formula, symmetry, case, functional, remark, result
chalcopyrite zinc germanium diphosphide, -, "Mg_Zn center, 1 in 8", SevenNet-0 (machine-learned potential), -, substitution energy -0.24 eV
KAsS3, P21, "neutral S-on-As antisite, 30-atom cell", BLYP+D3(BJ), -, net spin magnetisation per cell 1 μ_B; largest local spin magnetic moment μ_spin 0.350 μ_B
diiron silicide (Fe2Si), P-3m1, "(11-20)-oriented surface, 5.8 Å film", GGA-PBEsol, -, work function Φ 4.95 eV
Zr3In, I4/mmm, -, GGA-PBEsol, -, "near-Fermi-level density of states (DOS, window half-width ≈ 0.4 eV) 0.956 states/eV per atom"
SrPt2CuSi2, -, "(10-10) film, about 11 Å thick (on the ordered crystal's own axes)", HSE, -, calculated band gap 0.00 eV
MoRh3Zn2, P4/mmm, -, WC, -, "near-Fermi-level density of states (DOS, window half-width ≈ 0.2 eV) 0.637 states/eV per atom"
Tl2MnSnTe4, I-42m, "neutral V_Mn center, 32-atom cell", r²SCAN, not the ground state, mean radial shift ⟨Δr⟩ of the defect's first neighbours (negative if inward) 0.222 angstrom; largest displacement of a host atom 0.431 angstrom
Fe4CoAl, P4/mmm, "(101) surface, 10.7 Å film", EAM (force field), -, surface energy γ 1.71 J m-2
Y3Rh2AuZn3, P31m, "neutral V_Zn center, 27-atom cell", v2-sregTM, -, "near-Fermi-level density of states (DOS, window half-width ≈ 0.4 eV) 0.595 states/eV per atom"
Sr3TaTi2O9, P-3m1, "neutral Ta_Sr center (site 1 of 2), 45-atom cell", r²SCAN, -, "near-Fermi-level density of states (DOS, window half-width ≈ 0.4 eV) 0.223 states/eV per atom"
Sr3PtIn3Sn2, P31m, "neutral V_In center, 27-atom cell", WC, -, "near-Fermi-level density of states (DOS, window half-width ≈ 0.4 eV) 0.497 states/eV per atom"
SnZrGe2O7, C2, "neutral Sn_i center, 33-atom cell", HSE, -, calculated largest spacing between adjacent energy levels near the Fermi level 2.421 eV; calculated highest occupied to lowest unoccupied eigenvalue gap 2.421 eV